Computed values

We ran GFN1-xTB (tight binding) on GeSi5 (space group P3m1) (+0.75% biaxial strain in the (0001) plane) and found that its lowest optical phonon at the zone centre (negative if imaginary) is 73.28 cm⁻¹.
We ran PET-MAD-S 1.6 (machine-learned potential) on rocksalt niobium carbide (biaxial ε∥ = +0.8%, (001) plane) and found that its lowest optical phonon at the zone centre (negative if imaginary) is 391.2 cm⁻¹.
When titanium dioxide (space group Fm3̄m) (using the ZrO₂ cell parameters) is calculated with PBE, the lowest optical phonon at the zone centre (negative if imaginary) is -259.7 cm⁻¹.
When BAs (space group Fmm2) is calculated with r2SCAN+rVV10, the lowest optical phonon at the zone centre (negative if imaginary) is 169.0 cm⁻¹.